Within r2SCANh, WZn3N4 (Pmn2_1) is found to have an enthalpy of formation of -0.42 eV atom⁻¹.

Within r2SCAN meta-GGA, lithium scandate (R-3m) is found to have a net spin moment of 0.00 Bohr magnetons per atom.

MgTe (F-43m) was studied in r2SCAN+rVV10, where its shear elastic modulus equals 13 GPa and its tensile modulus equals 36 GPa.

Within r2SCAN meta-GGA, the (210) surface of LiCo5S8 (F-43m) is found to have a surface energy γ of 0.83 J/m^2.

Within r2SCAN meta-GGA, a Ni6MgAs4(11-21) slab (P-6m2) (non-spin-polarized) is found to have a WF of 4.64 eV.

Within diffusion Monte Carlo on cohesion (with LDA's fixed nodes, against r2SCAN+rVV10), anti-Ruddlesden-Popper Ca4P2O is found to have a diffusion Monte Carlo correction to the cohesive energy of -0.33 eV atom⁻¹.

Ga2Mg2Te5 (P-3m1) was studied in optB86b-vdW, where its enthalpy of formation equals -0.53 eV atom⁻¹.

a CdPd15Th4(115) slab (P4/mmm) was studied in r2SCAN meta-GGA, where its surface energy γ equals 1.36 J/m^2.